r2SCAN run on Ta2Nb2As7P (space group P1) finished: E_form = -0.6 eV/atom
sX-LDA run on ZnSnF6 (space group R-3), (10-10) surface, 6.0 Å film finished: calculated band gap = 4.7 eV
BLYP run on Pd2Zn3Al2 (space group C2/m) finished: calculated band gap = 0.0 eV
r²SCAN+rVV10 run on C40 CrSi2 (space group P6222), Hf incorporated on the Cr sublattice (Hf_Cr), 1 out of 9 finished: substitutional energy = 1.0 eV
OFR2 run on BeHg4Se3Te2 (space group Imm2) finished: calculated band gap = 0.0 eV
HSE06 run on RhTeBr, two-dimensional (2D) nanosheet finished: E_vac − E_CBM = 4.1 eV
HSE06 run on Au8AgZn6, thin film exposing the (0001) face, around 11 Å in thickness, indices relative to the ordered structure's axes, outermost Au exchanged for Ni finished: average DOS within approximately ±0.2 eV of the Fermi level = 0.311 states/eV per atom
r2SCAN run on Sr3Hf2O7 (space group Ccce) finished: length of lattice vector a = 5.729 Å, b = 21.29 Å, unit-cell parameter c = 5.728 Å
LDA run on H2P2ZrO6, N incorporated on the O sublattice (N_O) in a sheet, 1 out of 18 finished: total magnetic moment per cell = 1 μB, largest local magnetic moment (spin contribution) = 0.756 μB
PET-MAD-S 1.6+D3(BJ) (machine-learned potential) run on Sb2SeTe2 (space group P21/m) finished: lowest zone-centre optic mode frequency (negative when imaginary) = 41.20 cm^-1
MS0 run on (110)-oriented GaAlSb2 surface (space group I-42d), 13.0-Å-thick slab finished: E_vac − E_VBM = 4.9 eV
r2SCAN run on (11-20)-oriented MgLaPt4Al2 surface (space group R-3m), 8.6-Å-thick slab finished: mean nearest-neighbour distance = 2.605 Å, z_max − z_min of the slab's atomic positions = 7.331 Å, minimum atomic pair distance r_min = 2.483 Å